Task: estimate the r2SCAN meta-GGA result for an In atom (with a share of the trapped electrons; neighbours O at 2.12, 2.13, 2.23 and 2.34 Å; nearest metal In at 2.90 Å; 1.53 Å from the defect) at an O vacancy (charge 0; the missing O was bonded to 3 In; nearest metals In at 1.5 Å, In at 1.9 Å, In at 2.7 Å, In at 2.8 Å and Zn at 2.9 Å) in amorphous indium zinc oxide with an atomic In:Zn ratio of 5:1 (remark: a learned potential made the glass).
Answer: Δns in the atomic sphere relative to the same atom without the defect 0.11

Task: estimate the r2SCAN meta-GGA result for an In atom (with a share of the trapped electrons; neighbours O at 2.12, 2.17 and 2.19 Å; nearest metal In at 3.19 Å; 2.94 Å from the defect) at interstitial H (charge -1; as a hydroxyl; nearest metals In at 2.6 Å, In at 2.7 Å, In at 2.7 Å, In at 2.9 Å and In at 3.5 Å) in amorphous-phase In2O3 (remark: a learned potential made the glass; it may ionize in a larger cell; metals trap two of the electrons, and in HSE06 such forms are almost never as stable as charge +1; includes a lasting rearrangement of the glass).
Answer: Δns in the atomic sphere relative to the same atom without the defect 0.15

Q: What does r2SCAN meta-GGA give for a Ga atom (with a share of the trapped electrons; neighbours O at 1.86, 1.89 and 1.90 Å; nearest metal In at 2.62 Å; 4.11 Å from the defect) at interstitial H (charge -1; as a hydroxyl; nearest metals Ga at 2.3 Å, Ga at 2.7 Å, Ga at 2.7 Å, Ga at 2.7 Å and In at 2.8 Å) in amorphous indium gallium oxide with an atomic In:Ga ratio of 1:5 (remark: a learned potential made the glass; metals trap two of the electrons, and in HSE06 such forms are almost never as stable as charge +1; includes a lasting rearrangement of the glass)?
A: The Δns in the atomic sphere relative to the same atom without the defect is 0.09.

Task: estimate the r2SCAN meta-GGA result for a Ga atom (with a share of the trapped electrons; neighbours O at 1.84, 1.96 and 1.97 Å; nearest metal Zn at 2.44 Å; 1.64 Å from the defect) at an O vacancy holding one H (charge -1; as H on metal; the missing O was bonded to 2 Ga and 2 Zn; nearest metals Ga at 1.6 Å, Zn at 1.7 Å, Zn at 2.0 Å, Ga at 2.5 Å and Zn at 3.4 Å) in a-InGaZnO4 cooled at a rate of 3 × 10¹² K/s (remark: a learned potential made the glass; it may ionize in a larger cell; metals trap two of the electrons, and in HSE06 such forms are almost never as stable as charge +1).
Answer: Δns in the atomic sphere relative to the same atom without the defect 0.12

Q: What does r2SCAN meta-GGA give for a Ga atom (with a share of the trapped electrons; neighbours O at 1.84, 1.92 and 1.99 Å; nearest metal Ga at 2.52 Å; 3.95 Å from the defect) at interstitial H (charge -1; as a hydroxyl; nearest metals Ga at 2.4 Å, Ga at 2.5 Å, Ga at 2.6 Å, Ga at 2.8 Å and Zn at 3.0 Å) in amorphous Ga-Zn oxide (Ga:Zn = 2:1) (remark: a learned potential made the glass; metals trap two of the electrons; includes a lasting rearrangement of the glass)?
A: The Δns in the atomic sphere relative to the same atom without the defect is 0.11.

Q: What does r2SCAN meta-GGA give for a Ga atom (with a share of the trapped electrons; neighbours O at 1.85, 1.90 and 1.93 Å; nearest metal Ga at 2.48 Å; 1.8 Å from the defect) at an O vacancy (charge 0; the missing O was bonded to 1 In and 2 Ga; nearest metals Ga at 1.5 Å, Ga at 1.8 Å, In at 2.9 Å, In at 2.9 Å and Zn at 3.2 Å) in amorphous mixed oxide of indium, gallium and zinc in the atomic proportions 1:2:1 (remark: a learned potential made the glass)?
A: The Δns in the atomic sphere relative to the same atom without the defect is 0.07.

Task: estimate the r2SCAN meta-GGA result for a Ga atom (with a share of the trapped electrons; neighbours O at 1.87, 1.92 and 1.95 Å; nearest metal Ga at 2.49 Å; 3.81 Å from the defect) at interstitial H (charge -1; as a hydroxyl; nearest metals Ga at 2.4 Å, In at 2.6 Å, Ga at 2.7 Å, Ga at 2.8 Å and Ga at 3.1 Å) in amorphous indium gallium oxide with an atomic In:Ga ratio of 1:2 (remark: a learned potential made the glass; metals trap two of the electrons, and in HSE06 such forms are almost never as stable as charge +1; includes a lasting rearrangement of the glass).
Answer: Δns in the atomic sphere relative to the same atom without the defect 0.12

Q: What does r2SCAN meta-GGA give for a Ga atom (with a share of the trapped electrons; neighbours O at 1.88, 1.91 and 2.06 Å; nearest metal In at 2.65 Å; 1.59 Å from the defect) at an O vacancy with one H 2.9 Å away (charge -1; as H on metal; the missing O was bonded to 2 In, 1 Ga and 1 Zn; the metals nearest to the vacant site are Ga at 1.6 Å, In at 1.9 Å, Zn at 2.3 Å, In at 2.3 Å and Zn at 3.0 Å) in amorphous mixed oxide of indium, gallium and zinc in the atomic proportions 2:1:1 (remark: a learned potential made the glass; it may ionize in a larger cell; metals trap two of the electrons, and in HSE06 such forms are almost never as stable as charge +1)?
A: The Δns in the atomic sphere relative to the same atom without the defect is 0.13.

Task: estimate the r2SCAN meta-GGA result for a Zn atom (with a share of the trapped electrons; neighbours O at 1.97, 2.09 and 2.21 Å; nearest metal Ga at 2.55 Å; 1.3 Å from the defect) at an O vacancy with one H 2.5 Å away (charge -1; as H on metal; the missing O was bonded to 1 Ga and 2 Zn; the metals nearest to the vacant site are Zn at 1.3 Å, Ga at 1.7 Å, Ga at 2.8 Å, Zn at 2.9 Å and Zn at 3.4 Å) in amorphous mixed oxide of indium, gallium and zinc in the atomic proportions 1:3:6 (remark: a learned potential made the glass; metals trap two of the electrons, and in HSE06 such forms are almost never as stable as charge +1).
Answer: Δns in the atomic sphere relative to the same atom without the defect 0.06

Q: What does r2SCAN meta-GGA give for a Zn atom (with a share of the trapped electrons; neighbours O at 2.03, 2.09 and 2.11 Å; nearest metal Zn at 2.42 Å; 4.84 Å from the defect) at an O vacancy holding one H (charge -1; as H on metal; the missing O was bonded to 3 In and 2 Zn; nearest metals In at 1.8 Å, Zn at 2.1 Å, In at 2.3 Å, In at 2.8 Å and Zn at 2.9 Å) in amorphous In-Zn oxide (In:Zn = 1:2) (remark: a learned potential made the glass; it may ionize in a larger cell; metals trap two of the electrons, and in HSE06 such forms are almost never as stable as charge +1)?
A: The Δns in the atomic sphere relative to the same atom without the defect is 0.11.

Q: What does r2SCAN meta-GGA give for a Ga atom (with a share of the trapped electrons; neighbours O at 1.85, 1.89 and 1.97 Å; nearest metal Ga at 2.44 Å; 5.19 Å from the defect) at interstitial H (charge -1; as a hydroxyl; nearest metals Ga at 2.4 Å, Ga at 2.5 Å, Ga at 2.6 Å, Ga at 2.6 Å and Ga at 2.9 Å) in amorphous-phase Ga2O3 (remark: a learned potential made the glass; metals trap two of the electrons; includes a lasting rearrangement of the glass)?
A: The Δns in the atomic sphere relative to the same atom without the defect is 0.10.

Task: estimate the r2SCAN meta-GGA result for a Ga atom (with a share of the trapped electrons; neighbours O at 1.83, 1.91 and 1.94 Å; nearest metal Ga at 2.43 Å; 2.36 Å from the defect) at an O vacancy holding one H (charge -1; as H on metal; the missing O was bonded to 2 In and 1 Ga; nearest metals In at 1.6 Å, Ga at 2.4 Å, In at 2.4 Å, Ga at 2.8 Å and Zn at 3.1 Å) in amorphous mixed oxide of indium, gallium and zinc in the atomic proportions 2:3:1 (remark: a learned potential made the glass; metals trap two of the electrons, and in HSE06 such forms are almost never as stable as charge +1).
Answer: Δns in the atomic sphere relative to the same atom without the defect 0.06

Task: estimate the r2SCAN meta-GGA result for a Ga atom (with a share of the trapped electrons; neighbours O at 1.95, 1.98, 2.05 and 2.15 Å; nearest metal Zn at 2.75 Å; 1.56 Å from the defect) at an O vacancy with one H 3.0 Å away (charge -1; as H on metal; the missing O was bonded to 1 Ga and 2 Zn; the metals nearest to the vacant site are Ga at 1.6 Å, Zn at 1.7 Å, Zn at 2.0 Å, Zn at 3.0 Å and Zn at 3.2 Å) in amorphous mixed oxide of indium, gallium and zinc in the atomic proportions 5:1:3 (remark: a learned potential made the glass; it may ionize in a larger cell; metals trap two of the electrons, and in HSE06 such forms are almost never as stable as charge +1).
Answer: Δns in the atomic sphere relative to the same atom without the defect 0.10

Q: What does r2SCAN meta-GGA give for a Ga atom (with a share of the trapped electrons; neighbours O at 1.90, 1.95 and 1.97 Å; nearest metal Ga at 2.46 Å; 1.67 Å from the defect) at an O vacancy (charge 0; the missing O was bonded to 3 Ga; nearest metals Ga at 1.4 Å, Ga at 1.7 Å, Ga at 2.0 Å, Ga at 3.3 Å and Ga at 3.7 Å) in amorphous mixed oxide of indium, gallium and zinc in the atomic proportions 1:4:1 (remark: a learned potential made the glass; includes a lasting rearrangement of the glass)?
A: The Δns in the atomic sphere relative to the same atom without the defect is 0.11.